Computed values

TiN(111) with a complete layer of O on the next layer's N sites and H on every third O, carrying the product of O-H* + MoF6 → O-MoF5* + HF, H2 adsorbed, 0.93 nm² cell by transition-state theory on optB88-vdW//r2SCAN+rVV10 (remark: not checked against measurements) → Arrhenius activation energy Ea,des for desorption of the intact molecule, T = 250 °C 0.04 eV, lg(k_des/s⁻¹), molecular desorption, T = 150 °C 12.0, lg(k_des/s⁻¹), molecular desorption, T = 250 °C 12.1, lg(k_des/s⁻¹), molecular desorption, T = 350 °C 12.1, lg(k_des/s⁻¹), molecular desorption, T = 450 °C 12.2
pristine W-terminated WC(0001) surface, reaction HfCl4 → HfCl3* + Cl* at a full inhibitor layer of (dimethylamino)trimethylsilane (bound by SiMe3(NMe2) → SiC4H12N* + CH3*; 1.1 per nm²), 0.88 nm² cell by r2SCAN+rVV10 → q_Bader of the reacting Hf atom at the transition state 1.85 e, q_Bader of the reacting Cl atom at the transition state -0.69 e
Ru (0001), bare, full inhibitor layer of (tert-butyl)(dimethylamino)dimethylsilane (bound by SiMe2(tBu)(NMe2) → SiC8H20N* + ½ H2), 1.57 nm² cell, 1.9 molecules per nm² by r2SCAN+rVV10 → work function 3.06 eV
bare Mo(110), reaction CoCp2 → Co(C5H5)* + C5H5* (CoCp2 = bis(cyclopentadienyl)cobalt), 1.12 nm² cell by RPBE//r2SCAN+rVV10 (remark: r2SCAN+rVV10 missed its lab check on barriers; crowded by its periodic images; from a constrained structure, not a true saddle; the adsorbed molecule has a nearly broken bond) → energy barrier with respect to the adsorbed state 0.79 eV
O-bound bis(tert-butylimido)(dimethylamido)molybdenum fragment from the reaction of Mo(NtBu)2(NMe2)2 with surface O-H (byproduct HNMe2) on amorphous Ta2O5 having 4.7 OH per nm², reaction Mo(NtBu)2(NMe2)* + H2 → MoH(NtBu)2* + HNMe2, 1.27 nm² cell by r2SCAN+rVV10 (remark: one patch of a glass that a learned potential made; the reference surface relaxed to a lower form; the slab has a lower form) → length of the Mo-H bond created by the reaction, measured in the product 1.71 angstrom
bare Pt(111), reaction MoCl5 → MoCl4* + Cl* at a full inhibitor layer of butylphosphonic acid (bound by BuPO3H2 → PC4H10O3* + ½ H2; 4.8 per nm²), 1.67 nm² cell, gas at 10 Pa by transition-state theory on rev-vdW-DF2//r2SCAN+rVV10 (remark: not checked against measurements; from a constrained structure, not a true saddle; the inhibitors move aside, over an unknown barrier; the top may be a constrained point on the way into the layer; with estimated vibrations) → log10 of the surface reaction rate constant relative to the adsorbed state, k in s⁻¹, T = 400 °C -7.8
amorphous SiO2 with 4.1 OH/nm², TiBr4 adsorbed on a full inhibitor layer of (dimethylamino)trimethylsilane (bound by SiMe3(NMe2) + H* → SiC3H9* + C2H7N; 2.8 per nm²), 1.45 nm² cell by transition-state theory on HSE06-D3(BJ)//r2SCAN+rVV10 (remark: not checked against measurements; one patch of a glass that a learned potential made; the slab has a lower form; with estimated vibrations) → lg(k_des/s⁻¹), molecular desorption, T = 250 °C 11.6, lg(k_des/s⁻¹), molecular desorption, T = 400 °C 12.8
amorphous HfO2 with 6.7 OH per nm², reaction O-H* + HfCl4 → O-HfCl3* + HCl at a full inhibitor layer of pinacolborane (bound by HBpin + H* → BC6H12O2* + H2; 3.3 per nm²), 1.19 nm² cell, gas at 10 Pa by transition-state theory on ωB97M-V//r2SCAN+rVV10 (remark: not checked against measurements; from a constrained structure, not a true saddle; includes a rearrangement of the surface; one patch of a glass that a learned potential made; other bonds change too; the separated products may be too high; the true top may be higher; with estimated vibrations) → log10 of the net rate per site in s⁻¹ at 150 °C, for this reaction in the absence of competing ones -15.3, log10 of the net rate per site in s⁻¹ at 250 °C, for this reaction in the absence of competing ones -12.6, log10 of the net rate per site in s⁻¹ at 350 °C, for this reaction in the absence of competing ones -10.8
W (110), bare, reaction [C4H9S]* + SiH3(NiPr2) → NiPr2* + [C4H9S]SiH3 (SiH3(NiPr2) = (diisopropylamino)silane) at a full inhibitor layer of butanethiol (bound by BuSH → C4H9S* + ½ H2; 6.1 per nm²), 1.48 nm² cell, gas at 10 Pa by transition-state theory on rev-vdW-DF2//r2SCAN+rVV10 (remark: not checked against measurements; from a constrained structure, not a true saddle; with estimated vibrations) → log10 of the surface reaction rate constant relative to the adsorbed state, k in s⁻¹, T = 250 °C -63.9
bare Ta(110) versus methylated amorphous SiO2 (a model of SiOCH), with 2.8 Si-CH3 and 1.4 OH per nm², initial uptake of bis(ethylcyclopentadienyl)ruthenium with no inhibitor, precursor at 10 Pa by transition-state theory on optB88-vdW//r2SCAN+rVV10 (no better than guessing on published processes) (remark: r2SCAN+rVV10 missed its lab check on sticking probabilities; first steps on ideal surfaces, not a film's selectivity; one patch of a glass that a learned potential made; the slab may have a lower form; this approach missed its lab check on selectivity; uptake on SiOCH may be too high; uptake on Ta(110) may be too high) → log10[uptake rate on Ta(110) / uptake rate on SiOCH] at 250 °C 14.7, log10[uptake rate on Ta(110) / uptake rate on SiOCH] at 350 °C 12.4
disordered RuO2/Ru(0001) with 3.8 OH nm⁻², a stand-in for ruthenium's native oxide, tricarbonyl(trimethylenemethane)ruthenium adsorbed on a full inhibitor layer of acetylacetone (enol) (bound by Hacac + OH* → C5H7O2* + H2O; 2.5 per nm²), 1.57 nm² cell by r2SCAN+rVV10 (remark: not checked against measurements; one patch of a glass that a learned potential made) → adsorption energy for molecular (undissociated) adsorption, negative if favorable -0.99 eV
bare Cu(111), reaction [C6H5N]H* + Al(iBu)3 → [C6H5N]Al(iBu)2* + isobutane (Al(iBu)3 = triisobutylaluminium) at a full inhibitor layer of aniline (bound by aniline → C6H6N* + ½ H2; 5.4 per nm²), 1.48 nm² cell, gas at 10 Pa by transition-state theory on rev-vdW-DF2//r2SCAN+rVV10 (remark: not checked against measurements; a lower path may exist; from a constrained structure, not a true saddle; the final products' energy is unknown; with estimated vibrations) → log10 of the net rate per site in s⁻¹ at 150 °C, for this reaction in the absence of competing ones -71.7, log10 of the net rate per site in s⁻¹ at 250 °C, for this reaction in the absence of competing ones -58.5, log10 of the net rate per site in s⁻¹ at 350 °C, for this reaction in the absence of competing ones -49.4